formula; symmetry; case; functional; IP [eV]
Cs2F12KMn3; C2/c, no. 15; (001) facet, outermost layer a half-occupied layer of K, subsurface Cs, from the bulk band edges; hybrid DFT (HSE06); 6.20